{"formula": "first transition state in the aqueous cleavage of the Ge-Si bond of Ge(OH)2-Si on an edge of a ten-atom cage cut from silicon and capped with H, as on a (100) face, with Si elsewhere (a cluster model of SiGe) by HF", "case": "3 further explicit waters, etchant at 1 mol/L, associative path; at this point: Ge-F forms", "xc": "ωB97M-V/SMD//B3LYP-D4", "Ge–Si(leaving group) Wiberg bond index": 0.93, "net atomic charge of the germanium centre from intrinsic atomic orbitals [e]": 0.88, "IAO charge q(Si) of the leaving atom [e]": 0.06, "forming-bond Ge–F Wiberg index": 0.13}
{"formula": "first transition state of Ge-Si bond breaking in the wet etching of SiGe by aqueous NH2O⁻ (cluster model Ge(OH)3-SiH3)", "case": "3 further explicit waters, etchant at 1 mol/L, associative path; at this point: Ge-O forms", "xc": "ωB97M-V/SMD//B3LYP-D4", "Ge–Si(leaving group) Wiberg bond index": 0.91, "net atomic charge of the germanium centre from intrinsic atomic orbitals [e]": 1.30, "IAO charge q(Si) of the leaving atom [e]": 0.41, "forming-bond Ge–O Wiberg index": 0.16}
{"formula": "second transition state in the aqueous oxidation of the Ge-Si bond of GeH(SiH3)(OH)-SiH3 (a cluster model of SiGe) by H2O2 with NH3", "case": "3 further explicit waters, etchant at 1 mol/L, its parts already together, multistep oxidation; at this point: Ge-O forms, Ge-Si breaks, O-O breaks and 2 H transfers", "xc": "ωB97M-V/SMD//B3LYP-D4", "Ge–Si(leaving group) Wiberg bond index": 0.39, "net atomic charge of the germanium centre from intrinsic atomic orbitals [e]": 0.26, "IAO charge q(Si) of the leaving atom [e]": 0.84, "forming-bond Ge–O Wiberg index": 0.16}
{"formula": "first transition state in the aqueous oxidation of the Ge-Si bond of Ge(SiH3)(OH)F-SiH3 (a cluster model of SiGe) by peracetic acid", "case": "3 further explicit waters, etchant at 1 mol/L, multistep oxidation; at this point: Si-O forms and 3 H transfers", "xc": "ωB97M-V/SMD//B3LYP-D4", "Ge–Si(leaving group) Wiberg bond index": 0.85, "net atomic charge of the germanium centre from intrinsic atomic orbitals [e]": 0.84, "IAO charge q(Si) of the leaving atom [e]": 0.56}
{"formula": "intermediate in the aqueous oxidation of the Ge-Si bond of Ge(SiH3)3-SiH3 (a cluster model of SiGe) by H2O2 with F⁻", "case": "3 further explicit waters, etchant at 1 mol/L, its parts already together, multistep oxidation; at this point: with the bond whole", "xc": "ωB97M-V/SMD//B3LYP-D4", "Ge–Si(leaving group) Wiberg bond index": 0.66, "net atomic charge of the germanium centre from intrinsic atomic orbitals [e]": -0.40, "IAO charge q(Si) of the leaving atom [e]": 0.78}